Calculated properties

## polar o-phase (Pca21) HfO₂ (010) film with 6 layers of metal ions and vacuum on both sides, polar axis c, 2×1 cell, bare, doped with 2 N for O and 1 O vacancy per 53 Å² cell, dopants in the outermost cation layer at the face with the higher vacuum level before doping
PBEsol on r2SCAN+rVV10 geometries results
remark: the same calculation in r2SCAN+rVV10 missed its lab check; the doped film is only metastable with the dopants in the middle; includes a rearrangement of a face with the dopants in the middle
E_seg relative to the film center (negative favors segregation): -0.094 eV per N

## unsupported w-ZnO(10-10) film (P6_3mc, 6 cation layers), 2×1 cell, bare, 2 N on O sites and 1 O vacancy per 34 Å² cell, dopants in the second cation layer
PBEsol on r2SCAN+rVV10 geometries results
remark: the same calculation in r2SCAN+rVV10 missed its lab check; unsure, as the film's gap is nearly or fully closed in r2SCAN+rVV10 with the dopants in the middle
E_seg relative to the film center (negative favors segregation): -0.217 eV per N